Simulation summary

## samarium nickel boride (SmNiB4) (I4/mmm, no. 139)
DFT-r2SCAN results
samarium 5d density of states at the Fermi energy per eV per samarium atom: 0.43
nickel 3d density of states at the Fermi energy per eV per nickel atom: 0.66
boron 2p density of states at the Fermi energy per eV per boron atom: 0.14

## ordered Ba0.5Sr0.5RhSi (P4mm, no. 99)
r2SCAN+rVV10 results
average net Bader charge per Ba atom: 1.04 e
average net Bader charge per Sr atom: 1.11 e
average net Bader charge per Rh atom: -1.05 e
average net Bader charge per Si atom: -0.02 e

## protactinium neptunium sulfide (Pa2Np2S7) (Cm, no. 8), 237Np Mössbauer parameters
DFT-r2SCAN results
mean IS (vs. NpAl2): 23 mm/s

## zirconium copper silicide (Zr2Cu2Si3) (Cmcm, no. 63)
DFT-r2SCAN results
Si–Si nearest-neighbor distance: 2.30 Å
distance between the nearest copper and silicon atoms: 2.31 Å
distance between the nearest zirconium and silicon atoms: 2.73 Å

## RhSbO4 (I4_1md, no. 109)
DFT-r2SCAN results
electron effective mass m*: 0.48 m_e

## double perovskite OsCaSr2O6
DFT-r2SCAN results
mean atomic volume: 14 Å^3/atom

## ordered Ba0.25Sr0.75NbO3 (P4/mmm, no. 123)
DFT-r2SCAN results
bare plasma frequency ωpl: 4.76 eV
root mean square (RMS) electron velocity on the Fermi surface: 6.94 ×10⁵ m/s
ρ0 × λ: 15.0 ×10⁻¹⁶ Ω m²
lowest plasma frequency ωp: 4.75 eV
largest principal value of ωp: 4.78 eV
figure of merit ρλ along the optimal transport axis: 15.0 ×10⁻¹⁶ Ω m²

## intermetallic Ba3Au2Zn2 (Immm, no. 71)
DFT-r2SCAN results
bulk modulus B0: 30 GPa